Calculated properties

Formula  System  Theory  Remark  Result
hydroxylated monoclinic HfO2(-111), with 2.3 terminal OH and 2.3 bridging OH per nm²  surface O atom (bonded to 3 Hf, and to Hf of the adsorbate; 1.2 Å below the adsorbate-free surface's top heavy atom) beside the adsorbed product of the step O-Hf(NEtMe)3* + O3 → O-Hf(NEtMe)2(NMeCHMe-OOOH)* (earlier: Hf(NEtMe)4 binds at O-H and loses NEtMe as HNEtMe), coverage 0.76 per nm²  HSE06 ΔSCF on r²SCAN+rVV10 geometries  its lab check passed, but had no case like this; the product may have lower forms  binding energy E_b of the oxygen 1s level with respect to the vacuum level of the surface without adsorbates (calibrated to one measured line) 535.23 eV; XPS chemical shift of O 1s from the substrate component 0.04 eV
(101) surface of α-cristobalite SiO₂ with a single-silanol density of 4.9 nm⁻²  surface O atom (bonded to Si, and to Zr of the adsorbate; 0.3 Å below the adsorbate-free surface's top heavy atom) beside the adsorbed product of the step O-Zr(NMe2)3* + NH3 → O-Zr(NH2)(NMe2)2* + HNMe2 (earlier: Zr(NMe2)4 binds at O-H and loses NMe2 as HNMe2), at a coverage of 0.61/nm²  HSE06 ΔSCF on r²SCAN+rVV10 geometries  its lab check passed, but had no case like this; the product may have lower forms  binding energy E_b of the oxygen 1s level with respect to the vacuum level of the surface without adsorbates (calibrated to one measured line) 536.27 eV; XPS chemical shift of O 1s from the substrate component -1.68 eV
a-Al₂O₃ with OH coverage of 7.2 nm⁻²  surface O atom (bonded to H and Al, and to S of the adsorbate; 0.5 Å below the adsorbate-free surface's top heavy atom) beside adsorbed atomic S, at a coverage of 0.90/nm²  HSE06 ΔSCF on r²SCAN+rVV10 geometries  its lab check passed, but had no case like this; one small patch, and a learned potential made the glass; the surface is metastable, as it has a lower form; at best metastable, as a reacted form is lower  binding energy E_b of the oxygen 1s level with respect to the vacuum level of the surface without adsorbates (calibrated to one measured line) 538.69 eV; XPS chemical shift of O 1s from the substrate component 2.70 eV
bare Si(100), with buckled dimers (p(2×2))  O atom (in C5MoO5; bonded to C; O-C 1.14 Å) of reacted Mo(CO)6 (split into C5MoO5 (on Si) and CO (on Si)), coverage 0.85 per nm²  PBEsol ΔSCF on r²SCAN+rVV10 geometries  its lab check passed, but had no case like this; other products may be lower; less sure, as electrons probably drifted into a level that the hole pulls down  binding energy E_b of the oxygen 1s level with respect to the vacuum level of the surface without adsorbates (calibrated to one measured line) 538.57 eV
clean (1̄11)-oriented monoclinic ZrO₂ surface  O atom (bonded to H and C, and to Zr of the surface; donating an H bond to O) of intact adsorbed EtOH, at a coverage of 0.75/nm²  PBEsol ΔSCF on r²SCAN+rVV10 geometries  its lab check passed, but had no case like this  binding energy E_b of the oxygen 1s level with respect to the vacuum level of the surface without adsorbates (calibrated to one measured line) 537.75 eV; XPS chemical shift of O 1s from the substrate component 2.41 eV